Calculated properties

formula, space group, system, theory, result
CoNiGeSi, Pmn21, on the lattice of IrNiGeSi, r²SCAN, mean distance to the nearest neighbour 2.356 Å; mean distance from the Co site to its 10 nearest neighbours 2.605 Å
NaSr2AcTe2Se2, P2/m, "+3% uniaxial strain along [010], other dimensions held", r²SCAN, mean distance to the nearest neighbour 3.215 Å; shortest distance from Se to its first shell of neighbours 3.196 Å; longest distance from Se to its first shell of neighbours 3.380 Å